Computed values

According to transition-state theory on ωB97M(2)//PBE0-D3(BJ) with Lindemann falloff, the gas-phase reaction Ta((CH3)3CN)(N(CH3)2)3 → TaH((CH3)3CN)(N(CH3)2)2 + CH3NCH2 (remark: the same calculation in ωB97M-V missed its lab check on main-group rates; the saddle lies below the separated products) has a log10 of the rate coefficient in s⁻¹ at 300 °C with N2 as bath gas at 100 Pa of -3.7.

At the r2SCAN+rVV10 level, a polar Pca2_1 Hf0.5Zr0.5O2(001) slab between the Ta faces of two TaN(111) electrodes shorted together (8 cation planes thick, ordered alloy, rock-salt TaN strained to fit the film, abrupt single-domain model, polarization counted from cubic fluorite, polarized from bottom to top, with one O moved from the film's outermost layer into the electrode at the top interface, one per 79 Å², neutral cell) (remark: not checked against measurements; an electrode reconstructed; the vacancy moved or changed its form; the defect is spread over several sites) shows a shortest vacancy–Zr distance after geometry optimization of 2.44 Å, a shortest vacancy–Ta distance after geometry optimization of 2.30 Å, a shortest vacancy–O distance after geometry optimization of 2.41 Å, a shortest vacancy–N distance after geometry optimization of 1.08 Å, a shortest vacancy–Hf distance after geometry optimization of 1.82 Å and a distance from the moved O to the nearest Ta (after relaxation) of 2.18 Å.

According to r2SCAN+rVV10, In-doped, O-deficient tetragonal ZrO2 (P42/nmc) with In on 6.25% of cation sites and compensating vacancies on 1.56% of O sites (in-plane lattice fixed to the polar phase's (111) plane at +2% biaxial strain, most stable orientation of this phase, one Zr30In2O63 special quasirandom structure) (remark: the tetragonal cell is distorted, and is tetragonal only on average) has a cell volume normalised by the number of cation sites of 34.36 Å3 and a mean biaxial stress (tension positive) of 2.6 GPa.

According to rev-vdW-DF2, the reaction Al(CH3)* → Al* + CH3* on Al-terminated θ-CuAl2(001) has a stretched Al-C bond length in the TS geometry (bond breaking) of 2.38 Å, an imaginary frequency of the transition state (magnitude, rigid slab) of 45 cm^-1, a net QTAIM charge on the adsorbate in the transition state of -0.35 e and a ZPE difference between transition state and initial state of -0.03 eV.